When Ti3Ru2Cu (space group P4/mmm) is calculated with optB88-vdW, the DOS within ~0.4 eV of E_F is 0.691 states/eV per atom. We ran WC on Ta_Zr in ZrNbCu2Si4 (space group P4mm) (1/4 substitution) and found that its DOS within ~0.4 eV of E_F is 0.211 states/eV per atom. When Sn_Si in Ti8Si2C3N3 (space group P-3m1) (16.7% Sn doping) is calculated with DFT (PBEsol), the DOS within ~0.4 eV of E_F is 0.325 states/eV per atom. When a neutral Fe vacancy (4-fold site) in Fe6SiGe2 (space group P31m) (27-atom cell) is calculated with DFT (PBEsol), the DOS within ~0.4 eV of E_F is 0.777 states/eV per atom, the spin polarization ratio near the Fermi energy is -57.84 %, the total magnetization of the cell is 34.09 Bohr magnetons and the largest local spin magnetic moment μ_spin is 2.355 Bohr magnetons.